DFT results

At the DFT (PBEsol) level, NiCu (R-3m, No. 166) shows an unsigned degree of spin polarization of the electric current of 0.0 %.